Simulation summary

r²SCAN+rVV10 run on CaTbAlTe4 in Pnma finished: E_form = -1.33 eV per atom
r²SCAN+U run on cubic Na2WO4 finished: E_form = -2.28 eV per atom [experimental value: formation enthalpy = -1547 kJ/mol (cubic, 298 K)]
r2SCAN meta-GGA run on BaMgTaN3 in Cmcm finished: E_form = -1.28 eV per atom
r²SCANh run on LaBi3Ge5HBO17 in P1 finished: E_form = -1.82 eV per atom
r2SCAN meta-GGA run on TmTcN2 in Pnma finished: E_form = -1.17 eV per atom
r²SCAN+rVV10 run on Pd3Cu2Au4Sn in R-3m finished: E_form = -0.17 eV per atom
r2SCAN meta-GGA run on Hg2SnSiP4 in I-4 finished: E_form = -0.06 eV per atom
r2SCAN meta-GGA run on Sc2VN3 in I4/mmm finished: E_form = -1.82 eV per atom
r²SCAN+U+rVV10 run on NiSe2O7 in C2/c finished: E_form = -0.77 eV per atom
r2SCAN meta-GGA run on Hf4ON in P2_1/c finished: E_form = -1.62 eV per atom
r2SCAN meta-GGA run on YSc2Si2 in I4/mmm finished: E_form = -0.70 eV per atom
r2SCAN meta-GGA run on Sc16SnSi15O56 in R-3c finished: E_form = -3.32 eV per atom
r2SCAN meta-GGA run on TlVTeO6 in P-31c finished: E_form = -1.55 eV per atom
r2SCAN meta-GGA run on paracelsian (BaAl2Si2O8) finished: E_form = -3.28 eV per atom [experimental value: BaAl2Si2O8 (phase not stated): formation enthalpy = -4222.1 kJ/mol (298 K)]
r2SCAN meta-GGA run on GdAlO3 in P63/mmc finished: E_form = -3.43 eV per atom [experimental value: GdAlO3 (perovskite, Pnma): formation enthalpy = -1785 kJ/mol (298 K)]
r²SCAN+rVV10 run on LiRh4In5 in C2/m finished: E_form = -0.51 eV per atom
r2SCAN meta-GGA run on LiIr in P-6m2 finished: E_form = -0.26 eV per atom
BEEF-vdW run on GdScWO6 in P321 finished: E_form = -3.01 eV per atom
r²SCAN+rVV10 run on Rb4AsBr3 in P2_1 finished: E_form = -1.59 eV per atom
r2SCAN meta-GGA run on NaSr4GdAg6(AsO4)6 in P1 finished: E_form = -1.77 eV per atom
HSE06 hybrid DFT run on V5O6 in C2/m finished: E_form = -2.61 eV per atom
r²SCANh run on Lu3TaO7 in C222_1 finished: E_form = -3.69 eV per atom
r2SCAN meta-GGA run on LiBeGa4As5 in I-4 finished: E_form = -0.45 eV per atom
r2SCAN meta-GGA run on CuMg2ScSe4 in Cm finished: E_form = -1.31 eV per atom
r²SCAN+U run on KAg23YNi7F48 in P-1 finished: E_form = -1.71 eV per atom
r2SCAN meta-GGA run on YAgZnF6 in P3 finished: E_form = -3.06 eV per atom
r2SCAN meta-GGA run on CuAl3O6 in Cm finished: E_form = -2.57 eV per atom
r2SCAN meta-GGA run on Pd4Ga3Sn in P2_1 finished: E_form = -0.58 eV per atom
r2SCAN meta-GGA run on CaLa2ZrO6 in P2_1 finished: E_form = -3.59 eV per atom
HSE06 hybrid DFT run on YB3O6 in Ibam finished: E_form = -2.87 eV per atom
r²SCAN+rVV10 run on BaHfSbP in P4/nmm finished: E_form = -1.16 eV per atom
HSEsol run on Mg16Cd7SnSe8S16 in Pm finished: E_form = -1.24 eV per atom